{"formula": "VPt4Pd2", "sg": "C2/m, no. 12", "case": "neutral vanadium on the palladium site, 28-atom simulation cell, with respect to the elemental phases", "xc": "r2SCAN", "E_f [eV]": -1.00}
{"formula": "YO", "sg": "R-3m, no. 166", "case": "neutral yttrium vacancy (VY) (14-fold site), 28-atom supercell, Y-rich conditions", "xc": "PET-OMat-S (machine-learned potential)", "E_f [eV]": 2.21}
{"formula": "Ba5Ca", "sg": "P4/mmm, no. 123", "case": "neutral barium vacancy (VBa) (next to 8 Ba), 24-atom supercell, Ca-rich conditions", "xc": "r2SCAN", "E_f [eV]": 1.23}
{"formula": "CdZnIn4O8", "sg": "R3m", "case": "neutral In vacancy (4-fold site), 28-atom cell, from the pure elements", "xc": "r2SCAN", "E_f [eV]": 8.30}